Computed values

Calculations on MgCd2SeTe2 [Imm2] with DFT-r2SCAN yield a lattice constant a of 4.517 Å, a lattice constant b of 4.525 Å and a lattice constant c of 18.95 Å.
With DFT-r2SCAN, we obtain for Ba2V2O5 [P4/mmm] a lattice constant a of 3.889 Å and a lattice constant c of 8.114 Å.
With DFT-PBEsol, we obtain for Ru substituting for Fe in L12 FePd3 [Pm-3m] (1 in 8) a lattice constant a of 3.833 Å, a mean distance from the doped site to its 12 nearest neighbours of 2.721 Å and a change in volume per atom of 0.544 %.
With DFT-PBEsol, we obtain for a film with its surfaces parallel to the (001) planes of HfVO4 (~10 Å slab cut parallel to the {110} planes of the tetragonal parent structure) a lattice constant a of 3.070 Å, a lattice constant b of 6.572 Å, a mean distance to the nearest neighbour of 1.898 Å and a height between the outermost atoms of 9.484 Å.
Calculations on Na substituting for Sr (9-fold site) in Sr5Ag2In [Fmmm] (1 in 20) with DFT-r2SCAN yield a lattice constant a of 12.12 Å, a lattice constant b of 12.13 Å, a lattice constant c of 15.82 Å, a mean distance from the doped site to its 9 nearest neighbours of 3.652 Å and a change in volume per atom of -1.090 %.
Calculations on Mo substituting for Al in Pt3Al [I4/mcm] (1 in 8) with DFT-r2SCAN yield a lattice constant a of 5.508 Å, a lattice constant c of 7.811 Å, a mean distance from the doped site to its 12 nearest neighbours of 2.740 Å and a change in volume per atom of 0.375 %.
Calculations on substitutional Ge (Ge_Si) in Si (silicon) [Ia-3] (1 in every 64 substituted) with DFT-r2SCAN yield a lattice constant a of 6.651 Å, a mean distance from the doped site to its 4 nearest neighbours of 2.418 Å and a change in volume per atom of 0.196 %.
With DFT-r2SCAN, we obtain for a Nb substitutional on Pd (Nb_Pd) in Pd2In3 [P-3m1] (Nb doping level: 8.33%) a lattice constant a of 4.588 Å, a lattice constant c of 5.558 Å, a mean distance from the doped site to its 11 nearest neighbours of 2.921 Å and a change in volume per atom of 1.488 %.
Calculations on Ag2AuGaF6 [C2/m] with DFT-r2SCAN yield a lattice constant a of 6.994 Å, a lattice constant b of 8.447 Å and a lattice constant c of 5.068 Å.
Calculations on Mo2NiAl9 [P1] with DFT-r2SCAN yield a lattice constant a of 4.869 Å, a lattice constant b of 4.869 Å and a lattice constant c of 9.058 Å.
With DFT-HSE06, we obtain for S substituting for O (next to 2 Pt) in Ca2PtO4 [Pbam] (1 in 16) a lattice constant a of 5.883 Å, a lattice constant b of 9.596 Å, a lattice constant c of 3.240 Å, a mean distance from the doped site to its 2 nearest neighbours of 2.267 Å and a change in volume per atom of 4.550 %.
With DFT-r2SCAN, we obtain for Ba2MgGa7 [P-4m2] a lattice constant a of 4.549 Å and a lattice constant c of 11.09 Å.